Calculated properties

Q: What does r2SCAN ΔSCF on r2SCAN+rVV10 geometries give for a Cl atom (in Cl3Si; bonded to Si; one of 3 alike) of reacted SiCl4 (split into Cl3Si (on O) and Cl (on Si)) on am-SiO₂ with a surface concentration of 4.1 Si-CH₃ moieties per nm² (adsorption density 0.69 nm⁻²) (remark: its lab check passed, but had no case like this; one small patch, and a learned potential made the glass; other products may be lower)?
A: The Cl 2p3/2 binding energy (referenced to the vacuum level of the adsorbate-free surface, calibrated to one measured line) is 205.36 eV.